First-principles data

HSE06 gives a SrMgAgSn2(100) slab (space group I-4m2) (slab thickness = 6.9 Å) a density of states N(E) averaged over approximately EF ± 0.2 eV of 0.339 states/eV per atom.
r²SCAN+SOC predicts that YAg8 (space group I4/mmm) has a density of states N(E) averaged over approximately EF ± 0.2 eV of 0.395 states/eV per atom.
HSE06 gives an Au2SiTe4(101) slab (space group I-42m) (slab thickness = 5.2 Å) a density of states N(E) averaged over approximately EF ± 0.2 eV of 0.490 states/eV per atom.
rMS-RPBEl gives a Ta5Pt(100) slab (space group Cmmm) (slab thickness = 10.0 Å) a density of states N(E) averaged over approximately EF ± 0.2 eV of 0.990 states/eV per atom.
PBEsol predicts that an Y3Zn2Ga(110) slab (space group P4/mmm) (slab thickness = 9.9 Å) has a density of states N(E) averaged over approximately EF ± 0.2 eV of 1.032 states/eV per atom.
r2SCAN predicts that a Mg2Sc2Co(001) slab (space group I4/mmm) (slab thickness = 10.0 Å) has a density of states N(E) averaged over approximately EF ± 0.2 eV of 0.445 states/eV per atom, a spin polarization near the Fermi level of 64.32 % and a maximum spin magnetic moment on a single atom of 1.468 Bohr magnetons.
PBEsol predicts that Cu2CdGeSeTe3 (space group Cm) has a density of states N(E) averaged over approximately EF ± 0.2 eV of 0.055 states/eV per atom.
r2SCAN gives a Sr2Pd4As3(100) slab (space group I-4m2) (slab thickness = 4.3 Å) (remark: doubtful) a density of states N(E) averaged over approximately EF ± 0.2 eV of 0.693 states/eV per atom.